Simulation summary

Compound	Space group	System	Functional	Result
Cu₂GeS₃ (copper germanium sulfide)	#44	-	r2SCAN	average Bader charge of Cu 0.55 e; average Bader charge of Ge 1.29 e; average Bader charge of S -0.80 e
Hf₄ZnC₂As	#187	-	r2SCAN	number of 5d electrons per hafnium atom in filled states 3.0; number of 3d electrons per zinc atom in filled states 9.9; barycentre of the filled part of the Zn 3d band referenced to the Fermi energy -6.90 eV; number of 2p electrons per carbon atom in filled states 3.4; barycentre of the filled part of the C 2p band referenced to the Fermi energy -3.47 eV; number of 4s electrons per arsenic atom in filled states 1.5
MoIrZn₂	#99	-	r2SCAN	bare conduction-electron plasma energy Ep 4.74 eV; minimum unscreened plasma energy over polarizations 4.27 eV; lowest plasmon excitation energy 14.91 eV; solar absorptance at zero transmittance 46 %; fraction of daylight transmitted by a 10-nm-thick film 14 %; hyperbolic window width 0.00 eV
Zr10NiSnSb4	I422	121Sb Mössbauer spectrum	r2SCAN	isomeric shift of Sb referred to InSb 2.23 mm/s; nuclear quadrupole coupling constant of antimony -5.17 mm/s; EFG Vzz (Sb) 11.8 ×10²¹ V/m²; EFG asymmetry parameter η at the Sb site 0.91
Y₂O₃ (yttrium oxide)	#11	-	r2SCAN	CBM effective mass 1.50 m₀
Hf8C2N3	C2/m	-	r2SCAN	worst-axis resistivity scaling figure of merit ρ0 × λ 26.3 ×10⁻¹⁶ Ω m²
NaCa₂MoF₈	#65	-	HSE06	calculated Eg^dir 4.93 eV
Na4Ni3Sb2O10	C2/m	-	r²SCAN+U	calculated band gap Eg 2.77 eV
TaPtCu	#44	-	r2SCAN	reflectance at 450 nm 48 %; reflectance at 550 nm 47 %; reflectance at 633 nm 52 %; reflectance at 650 nm 53 %
HfZrTiAg	#99	-	r2SCAN	bare conduction-electron plasma energy Ep 2.88 eV; minimum unscreened plasma energy over polarizations 2.28 eV; lowest plasmon excitation energy 14.02 eV; −Re(ε)/Im(ε) at a wavelength of 633 nm 0.39; solar absorptance at zero transmittance 37 %; fraction of daylight transmitted by a 10-nm-thick film 21 %
C₂₀H₄₀CuN₆O₈	#2	-	r²SCAN+rVV10	effective mass of electrons at an angle of 9° to the crystallographic b axis 11 m₀; effective mass of electrons at an angle of 9° to the normal of the (100) plane 34 m₀
La₃Ga	#221	-	r2SCAN	L* 87; a* (CIELAB colour) -1; b* 2; CIELAB chroma C* 2